DFT results

| Formula | Case | Method | Remark | Normalized first moment of the O K-edge absorption spectrum over 528–548 eV (1 eV broadening, calibrated to the measured ZnO peak, 16-site average) [eV] | O K-edge NEXAFS centroid position over 528–548 eV, lowest among 16 sites, after broadening by 1 eV and aligning to the peak measured for ZnO [eV] | Highest of 16 site-resolved oxygen K-edge absorption centroids (taken from 528 to 548 eV, spectra broadened by 1 eV and calibrated to the experimental ZnO peak) [eV] | 1-standard-deviation spread in the center of gravity of the O K-edge absorption spectrum over 16 sites [eV] | Site-averaged O K-edge NEXAFS centroid for the 3 atoms with a first coordination shell of 2 Ga and 1 Zn (528–548 eV window, 1 eV broadening, calibrated to the experimental peak position of ZnO) [eV] | Center of gravity of the O K-edge absorption from 528 to 548 eV (mean of the 5 sites coordinated to 1 In, 1 Ga and 1 Zn, with 1 eV broadening, energy scale calibrated to the measured ZnO peak) [eV] |
|---|---|---|---|---|---|---|---|---|---|
| a-InGaZnO4 (low density, 5.53 g/cc) | O atom (of those within 4 Å) whose 1s level changes most at an O vacancy (charge 0) | LAK with a full core hole on r2SCAN geometries | such values missed their lab check; a learned potential made the glass; some sites may ionize in a larger cell; some sites include a lasting rearrangement of the glass | 538.56 | 538.22 | 538.98 | 0.24 | 538.68 | 538.63 |